First-principles data

* Ga2SeTe (P-6m2), external pressure of 4 GPa: PBEsol+D3 average volume per atom 24.7 Å³ per atom
* ilmenite-type MgO3Si, (0001)-plane biaxial strain: +3%, cell clamped out of plane: r²SCAN theoretical minimum direct band gap 6.204 eV [experiment: unstrained MgO3Si (enstatite, Pbca): band gap = 8.8 eV (300 K, normal-incidence specular reflectance)]